| formula | symmetry | case | method | remark | result | experimental value |
|---|---|---|---|---|---|---|
| CaPd2Si2 | I4/mmm | (100) surface, 4.2 Å film | PBEsol | - | average distance from each atom to its closest neighbor 2.487 angstrom; slab thickness between the outermost nuclei 2.250 angstrom; minimum nearest-neighbour distance 2.376 angstrom | - |
| BiSbSe3 | R3m | - | PET-OMAD-S+D3(BJ) (machine-learned potential) | - | formation energy -0.32 eV per atom | - |
| ZrSiC2 | P3m1 | B substituting for C (site 2 of 6), 1 in 24 | PET-OMat-S (machine-learned potential) | - | ΔE_sub 0.91 eV | - |
| monoclinic HfN4Si2 | Pm, monoclinic | - | LDA | - | lattice parameter a 7.689 angstrom; unit-cell parameter b 3.044 angstrom; c-axis lattice parameter 7.766 angstrom | - |
| low cristobalite (O2Si) | - | (100) surface plane, 7.6 Å film | PBE | - | computed E_g 5.61 eV | bulk O2Si (phase not stated): band gap = 9.0 eV (300 K) |
| AlAu2 | - | (001)-oriented film, about 9 Å thick, with Hg for the outermost Au | PBEsol | - | average distance from each atom to its closest neighbor 2.800 angstrom; out-of-plane distance between the outermost atoms 8.333 angstrom; distance from a substituted site to the nearest host atom in the film 3.111 angstrom | - |
| tetragonal Co4Fe5Ni | P4/mmm, tetragonal | - | EAM (force field) | - | single-crystal elastic constant C44 123.6 GPa; isotropic Poisson ratio (VRH) 0.340 | - |
| Ge2As2Te5 | P-3m1 | neutral Te-on-Ge antisite, 36-atom cell, from the pure elements | MACE-MPA-0 (machine-learned potential) | doubtful: it includes the strain energy of another functional's geometry | E_f 0.48 eV | - |
| CsCl-type HgLi(110) surface | - | 9.2 Å film | r2SCAN | - | γ_surf 0.57 J m-2 | - |
| orthorhombic TaW2(001) surface | Fmmm, orthorhombic | 13.5 Å film | PBE | - | γ_surf 3.24 J m-2 | - |
| trigonal MgO2Zn(11-20) surface | P3m1, trigonal | 8.2 Å film | revPBE | doubtful: it includes the strain energy of another functional's geometry | γ_surf 1.19 J m-2 | - |
| trigonal Hf2Mo2Se5Te3 | P3m1, trigonal | - | rev-vdW-DF2 | - | average DOS within approximately ±0.4 eV of the Fermi level 0.403 states/eV per atom | - |